GGA-PBEsol gives Ca3NAs [Pnma] (+0.5% biaxial strain in the (010) plane) a longest distance from Ca to its first shell of neighbours of 2.386 Å and a strain normal to the (010) plane of -0.246 %.